First-principles data

## SnGeSi₂O₈ (P3, no. 143)
HSE06 hybrid DFT results
computed bandgap: 4.9 eV

## BiSbTe₃ (R3m, no. 160)
PBE+D3(BJ) results
remark: doubtful: the gap is so narrow that the bands may be crossed or inverted
computed bandgap: 0.1 eV

## SnGe₄Si (P3m1, no. 156)
HSE06 hybrid DFT results
computed bandgap: 0.0 eV

## Li3AsO4 (Pmn21)
GGA-PBE results
computed bandgap: 4.4 eV